r2SCAN+rVV10 predicts that a-Al2O3-ZrO2-SiO2 (35.6 mol% ZrO2 and 16.3 mol% SiO2, balance Al2O3) (remark: a learned potential made the glass; this method failed its lab check; its conductivities tend to be low) has a κAF at 300 K of 1.13 W/m·K and a coefficient of thermal diffusivity at 300 K of 0.480 mm²/s.
r2SCAN+rVV10 gives a-Si0.52La0.29Zr0.19O1.03N0.55 (remark: a learned potential made the glass; this method failed its lab check; its conductivities tend to be low) a κAF at 300 K of 0.725 W/m·K and a coefficient of thermal diffusivity at 300 K of 0.348 mm²/s.
r2SCAN+rVV10 gives a-HfO2-La2O3-Al2O3-Ta2O5 (22.6 mol% La2O3, 18.2 mol% Al2O3 and 5.1 mol% Ta2O5, balance HfO2) (remark: a learned potential made the glass; this method failed its lab check; its conductivities tend to be low) a κAF at 300 K of 0.744 W/m·K and a coefficient of thermal diffusivity at 300 K of 0.322 mm²/s.
r2SCAN+rVV10 gives a-Ge42Te29Se22As7 (remark: a learned potential made the glass; this method failed its lab check; its conductivities tend to be low) a κAF at 300 K of 0.161 W/m·K and a coefficient of thermal diffusivity at 300 K of 0.119 mm²/s.
r2SCAN+rVV10 gives a-Al2O3-Nb2O5-HfO2 (34.6 mol% Al2O3 and 22.8 mol% Nb2O5, balance HfO2) (remark: a learned potential made the glass; this method failed its lab check; its conductivities tend to be low) a κAF at 300 K of 0.880 W/m·K and a coefficient of thermal diffusivity at 300 K of 0.364 mm²/s.
r2SCAN+rVV10 predicts that a-SiO2-GeO2-Nb2O5-Ga2O3 (21.8 mol% GeO2, 8.6 mol% Nb2O5 and 6.3 mol% Ga2O3, balance SiO2) (remark: a learned potential made the glass; this method failed its lab check; its conductivities tend to be low) has a κAF at 300 K of 0.671 W/m·K and a coefficient of thermal diffusivity at 300 K of 0.379 mm²/s.
r2SCAN+rVV10 predicts that amorphous Hf84Zr16 oxide (remark: a learned potential made the glass; this method failed its lab check; its conductivities tend to be low) has a κAF at 300 K of 0.877 W/m·K and a coefficient of thermal diffusivity at 300 K of 0.344 mm²/s.
r2SCAN+rVV10 gives amorphous B46H29C15N10 at 1.851 g/cm³ (remark: a learned potential made the glass; this method failed its lab check; its conductivities tend to be low) a κAF at 300 K of 1.01 W/m·K and a coefficient of thermal diffusivity at 300 K of 0.481 mm²/s.
r2SCAN+rVV10 gives amorphous Zn67Al33 oxide (remark: a learned potential made the glass; this method failed its lab check; its conductivities tend to be low) a κAF at 300 K of 0.769 W/m·K and a coefficient of thermal diffusivity at 300 K of 0.303 mm²/s.
r2SCAN+rVV10 gives amorphous Hf55Si34Al11 oxynitride with 50% N (remark: a learned potential made the glass; this method failed its lab check; its conductivities tend to be low) a κAF at 300 K of 0.702 W/m·K and a coefficient of thermal diffusivity at 300 K of 0.305 mm²/s.
r2SCAN+rVV10 gives amorphous PbO-doped TiO2 (17 mol% PbO) (remark: a learned potential made the glass; this method failed its lab check; its conductivities tend to be low) a κAF at 300 K of 0.966 W/m·K and a coefficient of thermal diffusivity at 300 K of 0.391 mm²/s.
r2SCAN+rVV10 predicts that a-Si0.59N0.41 (mass density 2.867 g cm⁻³) (remark: a learned potential made the glass; this method failed its lab check; its conductivities tend to be low) has a κAF at 300 K of 1.06 W/m·K and a coefficient of thermal diffusivity at 300 K of 0.522 mm²/s.
r2SCAN+rVV10 gives a-Al2O3-Y2O3 (25 mol% Y2O3, balance Al2O3) (remark: a learned potential made the glass; this method failed its lab check; its conductivities tend to be low) a κAF at 300 K of 1.18 W/m·K and a coefficient of thermal diffusivity at 300 K of 0.481 mm²/s.
r2SCAN+rVV10 predicts that a-S69As24Sb7 (remark: a learned potential made the glass; this method failed its lab check; its conductivities tend to be low) has a κAF at 300 K of 0.172 W/m·K and a coefficient of thermal diffusivity at 300 K of 0.123 mm²/s.
r2SCAN+rVV10 predicts that a-Te78As22 (remark: a learned potential made the glass; this method failed its lab check; its conductivities tend to be low) has a κAF at 300 K of 0.130 W/m·K and a coefficient of thermal diffusivity at 300 K of 0.112 mm²/s.
r2SCAN+rVV10 predicts that a-Ta2O5-TiO2-GeO2-Nb2O5 (29.8 mol% TiO2, 28.4 mol% GeO2 and 5 mol% Nb2O5, balance Ta2O5) (remark: a learned potential made the glass; this method failed its lab check; its conductivities tend to be low) has a κAF at 300 K of 0.673 W/m·K and a coefficient of thermal diffusivity at 300 K of 0.310 mm²/s.
r2SCAN+rVV10 predicts that a-Se58Ge31Ga11 (remark: a learned potential made the glass; this method failed its lab check; its conductivities tend to be low) has a κAF at 300 K of 0.194 W/m·K and a coefficient of thermal diffusivity at 300 K of 0.135 mm²/s.
r2SCAN+rVV10 predicts that a-Sb50S31As19 (remark: a learned potential made the glass; this method failed its lab check; its conductivities tend to be low) has a κAF at 300 K of 0.174 W/m·K and a coefficient of thermal diffusivity at 300 K of 0.125 mm²/s.
r2SCAN+rVV10 gives a-Si0.35Hf0.34La0.31O1.14N0.47 (remark: a learned potential made the glass; this method failed its lab check; its conductivities tend to be low) a κAF at 300 K of 0.651 W/m·K and a coefficient of thermal diffusivity at 300 K of 0.303 mm²/s.
r2SCAN+rVV10 predicts that a-In0.6Sn0.3Zn0.1O1.6 (remark: a learned potential made the glass; this method failed its lab check; its conductivities tend to be low) has a κAF at 300 K of 0.809 W/m·K and a coefficient of thermal diffusivity at 300 K of 0.323 mm²/s.
r2SCAN+rVV10 predicts that a-HfO2-La2O3-Al2O3-BaO (21.5 mol% La2O3, 17.4 mol% Al2O3 and 9.7 mol% BaO, balance HfO2) (remark: a learned potential made the glass; this method failed its lab check; its conductivities tend to be low) has a κAF at 300 K of 0.722 W/m·K and a coefficient of thermal diffusivity at 300 K of 0.319 mm²/s.
r2SCAN+rVV10 gives amorphous Si56Ge44 oxide (remark: a learned potential made the glass; the cells have voids; this method failed its lab check; its conductivities tend to be low) a κAF at 300 K of 0.696 W/m·K and a coefficient of thermal diffusivity at 300 K of 0.406 mm²/s.
r2SCAN+rVV10 predicts that amorphous Si79P21 oxide (remark: a learned potential made the glass; this method failed its lab check; its conductivities tend to be low) has a κAF at 300 K of 0.919 W/m·K and a coefficient of thermal diffusivity at 300 K of 0.531 mm²/s.
r2SCAN+rVV10 gives a-Se55Ge38As7 (remark: a learned potential made the glass; this method failed its lab check; its conductivities tend to be low) a κAF at 300 K of 0.181 W/m·K and a coefficient of thermal diffusivity at 300 K of 0.129 mm²/s.